Simulation summary

crystal	space group	case	method	remark	result
BeCd₂O₃	Imm2	(001) in-plane biaxial strain of -1.6%	DFT-HSE06	-	maximum distance from O to its first-shell neighbors 1.805 angstrom; lattice strain perpendicular to the (001) planes 1.998 %
AgRu7	P4/mmm	-	DFT-PBEsol	-	V/N 13.8 A^3/atom
CCa₂Ge₂Os₂	C2/m	-	HISS	-	theoretical band gap 0.00 eV
K2Mg2AsP	P21/m	2 + 2 superlattice	DFT-PBEsol	doubtful	directional harmonic mean hole mass ⟨1/m_h*⟩⁻¹ 0.679 m0
Cd₂MgO₃	Cc	-	DFT-r2SCAN	-	a-axis lattice constant 5.967 angstrom; b-axis lattice constant 10.46 angstrom; unit-cell parameter c 5.923 angstrom; theoretical density 5.629 g/cm³; average nearest-neighbor distance 2.043 angstrom; ∠(a, c) of the conventional cell 108.5 °
Al₃InSb₄	Pmm2	uniaxial strain ∥ [100]: +1.6%, transverse dimensions constant	DFT-PBEsol	without LO-TO splitting	highest optical phonon frequency at Γ 318 1/cm
Cd₄Hg₂SeTe₅	P3m1	-	r2SCANh	-	theoretical band gap 0.81 eV
RhTeY	F-43m	-	B3LYP	-	theoretical lowest direct bandgap 1.337 eV
CdLi₂MgN₂	R3m	-	DFT-PBEsol	-	single-crystal elastic constant C13 80.20 GPa; single-crystal elastic constant C33 146.3 GPa; single-crystal elastic constant C44 79.47 GPa; VRH Poisson's ratio 0.262; v_L (polycrystal) 6.309 km/s; aggregate shear-wave velocity V_S 3.586 km/s
S₂SeY₂	Immm	-	DFT-HSE06	-	theoretical band gap 2.77 eV
Al₃AsInP₃	Amm2	under 1 GPa	DFT (LDA)	-	theoretical band gap 0.82 eV
CoH₆Lu	R-3m	(0001) in-plane biaxial strain of +2.25%	DFT-r2SCAN	-	a-axis lattice constant 4.294 angstrom; unit-cell parameter c 10.83 angstrom; theoretical density 6.912 g/cm³; average nearest-neighbor distance 1.609 angstrom; shortest center-to-vertex distance in the Lu coordination polyhedron 2.357 angstrom; maximum distance from Lu to its first-shell neighbors 2.357 angstrom
AlO₄V	C2/m	-	MS1	-	theoretical band gap 2.50 eV
ilmenite O₃SnZn	-	-	DFT-r2SCAN	-	formation enthalpy -1.72 eV/atom
AgNaS	P4/nmm	-	revTPSS	-	V/N 19.5 A^3/atom
BeHg₂Te₄Zn	R3m	(10-10) biaxial strain, ε_∥ = +2.4%, ε_⊥ = 0	DFT-r2SCAN	-	energy relative to the unstrained structure 11.38 meV per atom; half-trace of the in-plane stress tensor (compression negative) 2.361 GPa
Ba3SiO	Imma	-	DFT (LDA)	-	V/N 28.9 A^3/atom
AuCu₂Zn	I-4m2	-	DFT-PBEsol	without LO-TO splitting	highest optical phonon frequency at Γ 206 1/cm
RbHgF	P4/nmm	-	DFT (LDA)	-	theoretical band gap 1.73 eV
At₂Zn	I-42d	-	DFT-r2SCAN	-	a-axis lattice constant 6.526 angstrom; unit-cell parameter c 11.79 angstrom; theoretical density 6.420 g/cm³; average nearest-neighbor distance 2.723 angstrom; average distance between Zn and its 4 nearest neighbours 2.723 angstrom
AsBrS	P6₃mc	-	rMS-RPBEl	-	average electron effective mass 0.93 m0
Ge₂Hf₂SSe	P4mm	-	DFT-r2SCAN	-	lowest Γ-point phonon frequency excluding acoustic modes (imaginary reported as negative) 87.52 1/cm
CdCu₂SeSnTe₃	Cm	uniaxial [010] strain of +1.5%	DFT-r2SCAN	-	a-axis lattice constant 8.699 angstrom; b-axis lattice constant 8.841 angstrom; unit-cell parameter c 7.399 angstrom; theoretical density 5.886 g/cm³; average nearest-neighbor distance 2.551 angstrom; shortest center-to-vertex distance in the Se coordination polyhedron 2.444 angstrom
MgGa2SnO6	R3	-	r2SCAN+D3(BJ)	-	theoretical band gap 3.36 eV